First-principles data

Compound	Symmetry	Theory	Result
Dy$_{12}$Ge$_{5}$S$_{28}$(1-10) surface	No. 1	r²SCAN+rVV10	surface energy 0.75 J/m2
BiAs (bismuth arsenide)	No. 160	rev-vdW-DF2	formation energy -0.03 eV/atom
LaHg$_{2}$	No. 191	r²SCAN+D4	density 11.44 g/cm³; energy above competing phases -27 meV/atom; states at Fermi level 0.67 per eV per atom
BiInS2	P4/nmm	HSE06 hybrid DFT	calculated least direct gap 1.08 eV; calculated band gap with spin-orbit coupling 0.34 eV; density 5.93 g/cm³; energy above competing phases 204 meV/atom
Os$_{2}$Si$_{3}$ (osmium sesquisilicide)	No. 116	r²SCAN+rVV10	magnetic moment 0.00 μB/atom
TiP-type zirconium monoarsenide	-	r²SCAN+rVV10	formation energy -1.35 eV/atom
Sc$_{5}$Ge$_{3}$(10-10) surface	No. 193	r2SCAN meta-GGA	surface energy 1.59 J/m2
CePd2Ga3	P6/mmm	r2SCAN meta-GGA	formation energy -0.78 eV/atom